First-principles data

At the DFT-PBEsol level, V substituting for Ge in GeS2 (I-42d) (1 in 16) shows a net spin moment of the cell of 1 μB and a largest spin moment on one atom of 0.765 μB. According to BLYP, the point defect P_i^× in orthorhombic ordered In0.875Ga0.125P0.5As0.5 (Pmm2) (32 atoms/cell) (remark: doubtful: the moment doesn't fit the electron count, so bands are partly filled on this k-mesh) has a net spin moment of the cell of 0.749 μB and a largest spin moment on one atom of 0.122 μB. At the DFT (r2SCAN) level, the point defect H_i^× in rhombohedral Mg2Y3CrS8 (R-3m) (28 atoms/cell) shows a net spin moment of the cell of 7 μB and a largest spin moment on one atom of 3.338 μB. At the DFT (LDA) level, the point defect Au_Mg in layered hexagonal MgMoN2 (1 of 8 replaced) (remark: doubtful) shows a net spin moment of the cell of 0.388 μB and a largest spin moment on one atom of 0.122 μB. According to r2SCAN+D3(BJ), the point defect P_S (site 2 of 2) in trigonal Ga3Se2S (P3m1) (1 of 6 replaced) (remark: doubtful) has a net spin moment of the cell of 0.125 μB and a largest spin moment on one atom of 0.040 μB. At the TASK level, the point defect Ir_Si in chalcopyrite ZnSiP2 (1 of 10 replaced) shows a net spin moment of the cell of 0.995 μB and a largest spin moment on one atom of 0.399 μB. At the r2SCAN+D3(BJ)-ATM level, substitutional vanadium on the Sn site in orthorhombic BaCu2SnSe4 (Ama2) (1 of 4 replaced) shows a net spin moment of the cell of 1 μB and a largest spin moment on one atom of 1.485 μB. At the DFT-PBEsol level, the point defect V_Fe^× in tetragonal La2FeAlO6 (I4/m) (40 atoms/cell) (remark: not the ground state) shows a net spin moment of the cell of 6 μB and a largest spin moment on one atom of 1.621 μB. At the OFR2 level, the point defect V_Sr^× in monoclinic Sr2MgPoO6 (C2/m) (30 atoms/cell) shows a net spin moment of the cell of 2 μB and a largest spin moment on one atom of 0.231 μB. At the DFT-PBEsol level, the point defect Hf_Sc in orthorhombic Y3ScO6 (Cmc21) (1 of 4 replaced) shows a net spin moment of the cell of 0.986 μB and a largest spin moment on one atom of 0.082 μB. According to optB88-vdW, the point defect Rh_Na^× (site 2 of 2) in rhombohedral Na2LiRhCl6 (R3) (30 atoms/cell) has a net spin moment of the cell of 2 μB and a largest spin moment on one atom of 0.758 μB. At the DFT-PBEsol level, the point defect Br_Si (site 1 of 3) in orthorhombic BaSi2 (Pnma) (1 of 16 replaced) (remark: doubtful) shows a net spin moment of the cell of 0.333 μB and a largest spin moment on one atom of 0.032 μB. At the hybrid DFT (HSE06) level, Ge substituting for P in Rb4CdP2 (R-3m) (1 in 8) shows a net spin moment of the cell of 1 μB and a largest spin moment on one atom of 0.265 μB. According to hybrid DFT (HSE06), Si substituting for N (site 1 of 5) in Ga2Al2BN5 (Imm2) (10% Si) (remark: doubtful) has a net spin moment of the cell of 0.333 μB and a largest spin moment on one atom of 0.142 μB. According to DFT-PBEsol, the point defect In_i^× in trigonal TlHgInCl6 (P312) (27 atoms/cell) has a net spin moment of the cell of 1 μB and a largest spin moment on one atom of 0.328 μB. According to PBE0, a neutral In vacancy in Li2InGaSe4 (I-4) (40-atom cell) has a net spin moment of the cell of 1 μB and a largest spin moment on one atom of 0.128 μB. According to DFT (r2SCAN), the point defect Bi_Te (10-fold site) in orthorhombic La2STe2 (Cmc21) (1 of 12 replaced) has a net spin moment of the cell of 1 μB and a largest spin moment on one atom of 0.437 μB. According to rVV10, the point defect In_Mo (next to 3 S and 3 Se) in monoclinic ordered W0.5Mo0.5S1.25Se0.75 (Cm) (1 of 4 replaced) (remark: doubtful) has a net spin moment of the cell of 0.500 μB and a largest spin moment on one atom of 0.208 μB. According to r2SCAN+D3(BJ)-ATM, the point defect Al_Mg (next to 3 S and 1 Te) in trigonal ordered Mg0.25Zn0.75S0.5Te0.5 (P3m1) (1 of 6 replaced) (remark: doubtful) has a net spin moment of the cell of 0.163 μB and a largest spin moment on one atom of 0.028 μB. According to DFT (r2SCAN), the point defect Ir_Cu in chalcopyrite CuInS2 (1 of 8 replaced) (remark: doubtful: the moment doesn't fit the electron count, so bands are partly filled on this k-mesh) has a net spin moment of the cell of 1.111 μB and a largest spin moment on one atom of 0.541 μB. According to PBEsol+U, the point defect Fe_i^× in tetragonal Tl2CrFeF6 (I4/mmm) (30 atoms/cell) (remark: doubtful: the moment doesn't fit the electron count, so bands are partly filled on this k-mesh) has a net spin moment of the cell of 26.89 μB and a largest spin moment on one atom of 3.737 μB. At the mBEEF level, the point defect V_Ga^× (site 3 of 4) in triclinic ordered Ga0.8Al0.2P0.4As0.6 (P1) (30 atoms/cell) (remark: doubtful: the moment doesn't fit the electron count, so bands are partly filled on this k-mesh) shows a net spin moment of the cell of 1.333 μB and a largest spin moment on one atom of 0.242 μB. At the DFT-PBEsol level, the point defect Br_Se in tetragonal CuAlSnSe4 (I-4) (1 of 20 replaced) shows a net spin moment of the cell of 0.926 μB and a largest spin moment on one atom of 0.141 μB. At the DFT (r2SCAN) level, Ti substituting for Nb in Mg3Nb6O11 (P-3m1) (1 in 12) shows a net spin moment of the cell of 1 μB and a largest spin moment on one atom of 0.228 μB.